We ran r2SCAN on a Pb substitutional on Cd (next to 8 Cd and 2 Sb) in tetragonal SnCd6Sb (P4/mmm) (16.7% Pb) (remark: doubtful) and found that its cell length a is 5.515 Å, its c is 6.668 Å and its volumetric strain based on volume per atom is 3.924 %.
We ran PBE on trigonal Ga3InN4 (P3m1) and found that its cell length a is 3.302 Å and its c is 10.82 Å.